We ran optB86b-vdW on r2SCAN geometries on Be on Mo's site in MoSi2 [I4/mmm] (rich limits set by the pure elements or spontaneous vacancies, ignoring other compounds) (remark: not checked against measurements; may not be converged with the cell's size) and found that its Be impurity formation energy in the Mo-rich limit, referenced to bulk Be is 3.79 eV and its Be impurity formation energy in the Si-rich limit, referenced to bulk Be is 2.41 eV.
When the reaction O-SiH2(SiH3)* + H2O → O-SiH2(OH)* + SiH4 (co-reactant's ligand exchange; following O-H* + Si3H8 → O-SiH2(SiH3)* + SiH4; the grafted Si is bonded to one O of the surface) on α-cristobalite SiO2(101) with 4.9 single silanols per nm² (1.63 nm² cell) is calculated with transition-state theory on HSE06-D3(BJ)//r2SCAN+rVV10 with a CCSD(T) cluster correction (remark: r2SCAN+rVV10 missed its lab check on barriers), the log10 of the gas-surface reaction rate per available site (s⁻¹) at a reactant partial pressure of 1 Torr and 100 °C is -13.0, the log10 of the gas-surface reaction rate per available site (s⁻¹) at a reactant partial pressure of 1 Torr and 200 °C is -10.1, the log10 of the gas-surface reaction rate per available site (s⁻¹) at a reactant partial pressure of 1 Torr and 300 °C is -8.1, the log10 of the gas-surface reaction rate per available site (s⁻¹) at a reactant partial pressure of 1 Torr and 400 °C is -6.8, the log10 of the rate constant (s⁻¹) for reaction from the adsorbed state at 100 °C is -10.9 and the log10 of the rate constant (s⁻¹) for reaction from the adsorbed state at 200 °C is -6.2.
We ran r2SCAN on HSE06 geometries on a titanium atom occupying an yttrium lattice site (Ti_Y) in cubic yttria (charge 0, spin 1/2, on the Y site with 6 O at a mean 2.28 Å, about S6 symmetry, nucleus: Ti with 6 O at 2.14 to 2.16 Å, part of the defect and with the most spin) (remark: transition-metal guests' couplings missed their lab check; much of the isotropic part may be the PAW potential's error; the orbital term is left out, and may be large; in a test radical the isotropic part was over 25% off the all-electron value) and found that its isotropic HFCC of titanium-47 is 7.45 MHz.
When the reaction Ni(CH2CHCH2)2* → Ni(CH2CHCH2)* + CH2CHCH2* on Ni-terminated δ-Ni2Si(100) (axes b < a < c) precovered with 4.8 I per nm² (1.05 nm² cell) is calculated with rev-vdW-DF2 (remark: this method missed its lab check on clean surfaces' barriers; close to its periodic image, so may depend on the cell's size; the layer rearranges into a higher form than its reference, and a lower one may exist), the activation energy from the adsorbed reactant is 0.37 eV.
When the loss of one O atom from adsorbed CCO to the Rh(111) surface, leaving C2* and O*, at a CHC precoverage of 3.0 per nm² (supercell area of 1.01 nm²) is calculated with RPBE//rev-vdW-DF2 (remark: not checked against measurements), the reaction energy for separately adsorbed reactants and products is 1.58 eV.
When perovskite SrHfO3 with 1 substitutional W_Hf and 1 V_Sr in 8 formula units (most favorable arrangement found, cell and ions relaxed, space group P1, referred to pseudo-cubic axes a ≤ b ≤ c) is calculated with r2SCAN+rVV10 (remark: not checked against measurements; includes local shifts around the defects), the average polar shift of Hf in the a direction is 0.011 Å, the mean Hf polar displacement along the b axis is 0.011 Å and the mean Hf polar displacement ⟨u_c⟩ is 0.030 Å.
When a C atom (in C4F5; bonded to 2 F and C, and to Ga of the surface) of reacted hexafluorobutadiene (split into F (on Ga) and C4F5 (on Ga and O)) on clean β-Ga2O3(010) surface (coverage 0.73 × 10¹⁴ cm⁻²) is calculated with HSE06 ΔSCF on r2SCAN+rVV10 geometries (remark: not checked against measurements; the surface is metastable, as it has a lower form; other products may be lower), the C 1s core-electron binding energy shift (ΔCEBE) relative to C bound to 2 F and C in an isolated C4F6 molecule is -2.27 eV.
We ran harmonic transition-state theory on r2SCAN+rVV10//rev-vdW-DF2 on the reaction Al(CH3CH(CH2)CH3)2(Cp)* → Al(CH3CH(CH2)CH3)2* + (Cp)* on Al/Cu-terminated η2-CuAl(001) (axes b < c < a) (remark: the same calculation in rev-vdW-DF2 missed its lab check on barriers) and found that its log10 k_b (s⁻¹ per site, unit coverages) at 300 °C is 7.0 and its log10 of the reaction probability per incident gas molecule at 300 °C is 0.0.
We ran r2SCAN on Cu on Ga's site at the As core of the perfect 60° dislocation in gallium(III) arsenide [F-43m, #216] (Burgers vector 1/2⟨110⟩, line along ⟨110⟩, glide plane (111), core structure: glide set, with a 5/7 ring and a single period, one defect per 16.0 Å of line) and found that its distance between copper and its closest atom in the bulk, charge -2 is 2.35 Å and its Lowdin charge of Cu, bulk defect in charge state -2 is 0.74 e.
We ran RPBE on a stepped Al(100) surface with a single Cr adatom at a close-packed step (remark: the same calculation in r2SCAN+rVV10 missed its lab check on metal adatoms) and found that its adatom binding energy at the foot of the step, relative to the free atom (negative if bound) is -2.564 eV.
When the H interstitial at SiO2/polar GaN interfaces (z = 4.8 Å into the GaN from interface 2, GaN N face (000-1) against SiO2, coordination 1 N (q = +1) and 3 Ga (q = -1)) is calculated with r2SCAN (remark: one site in one model; the same calculation in HSE06 missed its lab check), the trap energy E_T − E_V for the +1/-1 transition, with respect to the GaN valence band is 2.22 eV.
When CO adsorbed on Hf/N-terminated HfN(100) is calculated with optB88-vdW//rev-vdW-DF2 (remark: the same calculation in rev-vdW-DF2 missed its lab check on binding energies), the adsorption Gibbs free energy ΔG_ads(T, p) at T = 200 °C and p = 10 Pa, harmonic approximation is -0.11 eV, the adsorption Gibbs free energy ΔG_ads(T, p) at T = 300 °C and p = 10 Pa, harmonic approximation is 0.11 eV and the adsorption Gibbs free energy ΔG_ads(T, p) at T = 400 °C and p = 10 Pa, harmonic approximation is 0.33 eV.
When BAs (F-43m) with O on 3.12% of the As sites (1.1×10²¹ cm⁻³) (periodic array of neutral dopants, at the undoped r2SCAN lattice, site symmetry mm2, no spin-orbit coupling) is calculated with LAK on r2SCAN geometries (remark: not checked against measurements; another form is close in energy, and other methods may prefer it), the calculated minority-spin in-gap impurity band centroid above the valence band edge is 1.56 eV, the calculated minimum energy E_min of the impurity-derived minority-spin gap states (vs. VBM) is 1.23 eV, the calculated top of the minority-spin in-gap impurity band relative to the VBM is 1.72 eV, the occupation of the minority-spin impurity band in the band gap is 0.0 %, the O character of the minority-spin in-gap impurity band is 5 % and the weight of the minority-spin in-gap impurity band on the neighbors of O is 41 %.
We ran rev-vdW-DF2//r2SCAN+rVV10 on Si2Cl6 adsorbed on bare GaN(10-10) (coverage 1.01 per nm², reacted: split into Si2Cl4 (on Ga and N) and 2 × Cl (on Ga), 2 Si-Cl bonds opened) (remark: not checked against measurements; other products may be lower) and found that its reactive adsorption energy from the gas (negative if exothermic) is -4.65 eV.
When polar orthorhombic (Pca21) ZrO2 with S on 1.56% of the anion sites (stress-free, Zr32O63S cell) is calculated with r2SCAN+rVV10, the average Z*_Born(Zr) is 5.38 e, the average Z*_Born(O) is -2.70 e and the average Z*_Born(S) is -1.95 e.
When the reaction Cu(cyclo[CCH2CH2CHCHCH2CH2CH])(hfac)* → Cu(hfac)* + cyclo[CCH2CH2CHCHCH2CH2CH]* on Al/Cu-terminated θ-CuAl2(101) (hfac: hexafluoroacetylacetonate) is calculated with rev-vdW-DF2 (remark: this method missed its lab check; the saddle has no imaginary mode on a rigid slab; the barrier may be too low, as DFT didn't follow the whole path), the activation energy from the adsorbed reactant is 0.28 eV.